Simulation summary

We ran DFT-LDA on Cu_{Ni} (site 2 of 2) in monoclinic Ni₂CoRuSi₈ in P2/m, no. 10 (on 1 of 4 sublattice sites) and found that its DOS within ~0.4 eV of EF is 0.279 states/eV per atom.
When Ga_{Si} (site 4 of 4) in trigonal MoSi₄C₅ in P3m1, no. 156 (on 1 of 16 sublattice sites) is calculated with WC, the DOS within ~0.4 eV of EF is 0.164 states/eV per atom.
We ran rev-vdW-DF2 on TiMoS4 in R3m and found that its DOS within ~0.4 eV of EF is 0.297 states/eV per atom.
We ran r2SCAN meta-GGA on V_{O}⁰ in 2H-barium cobaltite (periodic cell with 30 atoms) and found that its DOS within ~0.4 eV of EF is 0.294 states/eV per atom, its electron spin polarization in an energy window around EF is -84.47 %, its net spin magnetization integrated over the cell is 8 μ_B and its largest local magnetic moment (spin contribution) is 1.828 μ_B.